Within r2SCAN+rVV10, a (11-20)-oriented Mg2NiO3 surface [P-3m1] (7.5 Å film) is found to have a VBM depth below vacuum of 4.10 eV.

A 2D form of GeInTe [R-3m] (2 layers) was studied in HSE06+D3(BJ), where its VBM depth below vacuum equals 5.18 eV.

Within hybrid DFT (HSE06), the (100) surface of Hg2Zn3S5 [Imm2] (7.8 Å film) is found to have a VBM depth below vacuum of 6.53 eV.

a (100)-oriented BiGaO3 surface [Pnma] (8.4 Å film) was studied in DFT (LDA), where its VBM depth below vacuum equals 5.83 eV.

Within rev-vdW-DF2, a 2D form of ordered W0.2Mo0.8SSe [Cm] (1 layer) (remark: doubtful) is found to have a VBM depth below vacuum of 5.82 eV.

Within r2SCAN+D3(BJ), a (010)-oriented ordered Cd0.75Zn0.25S0.75Se0.25 surface [Cm] (6.1 Å film) is found to have a VBM depth below vacuum of 6.24 eV.

a (100)-oriented MgN4WZn2 surface [I-42m] (4.7 Å film) was studied in HISS, where its VBM depth below vacuum equals 6.43 eV.

Within DFT (PBEsol), a (11-20)-oriented Br6NaRb2Rh surface [P-3m1] (11.0 Å film) is found to have a VBM depth below vacuum of 5.62 eV.

Within DFT (r2SCAN), the (001) facet of silver(I) selenate (Ag2SeO4) [Fddd] (6.3 Å film) is found to have a VBM depth below vacuum of 6.86 eV.

The (10-11) surface of ilmenite-type ZnSnO3 [R-3] (17.5 Å film) was studied in HLE16, where its VBM depth below vacuum equals 8.23 eV.

Within vdW-DF2, a (001)-oriented BiLuO4 surface [P2/c] (5.4 Å film) is found to have a VBM depth below vacuum of 7.46 eV.

a (010)-oriented AlSbTe3 surface [P2_1/m] (6.1 Å film) was studied in DFT (r2SCAN), where its VBM depth below vacuum equals 5.53 eV.

The (010) surface of orthorhombic ZnGeN2 [Pna21] (6.4 Å film) was studied in LAK, where its VBM depth below vacuum equals 6.20 eV.

Within DFT (r2SCAN), a (010)-oriented RbSb surface [P2_1/c] (10.7 Å film) is found to have a VBM depth below vacuum of 3.01 eV.

The (100) facet of barium zinc oxide (BaZnO2) [Pna2_1] (12.6 Å film) was studied in r2SCAN+D3(BJ), where its VBM depth below vacuum equals 2.84 eV.

a (11-20)-oriented ordered GaP0.4Sb0.6 surface [R3m] (6.2 Å film) was studied in DFT (PBEsol), where its VBM depth below vacuum equals 4.90 eV.

Within DFT (PBEsol), a (010)-oriented BaF8Mo2 surface [Immm] (4.2 Å film) (remark: not the ground state) is found to have a VBM depth below vacuum of 4.71 eV.

The (001) surface of Fr2HgF2Cl2 [I4/mmm] (8.0 Å film) was studied in r2SCAN+D3(BJ)-ATM, where its VBM depth below vacuum equals 5.85 eV.

Within MS0, the (010) surface of Ag2HgGeSe3Te [Cm] (8.4 Å film) is found to have a VBM depth below vacuum of 5.86 eV.

a (100)-oriented BiMgRb surface [P4/nmm] (12.4 Å film) was studied in DFT (PBEsol), where its VBM depth below vacuum equals 3.40 eV.

Within HISS, a sheet of InSbTe3 [Pnma] (4 layers) is found to have a VBM depth below vacuum of 5.40 eV.

Within rev-vdW-DF2, a sheet of TaS2H [R3m] (2 layers) is found to have a VBM depth below vacuum of 6.45 eV.

a (110)-oriented ordered AgCl0.5Br0.5 surface [I-42d] (8.5 Å film) was studied in HSEsol, where its VBM depth below vacuum equals 7.41 eV.

Within r2SCAN+rVV10, a (010)-oriented CdMgTe3Zn surface [Imm2] (6.7 Å film) is found to have a VBM depth below vacuum of 5.54 eV.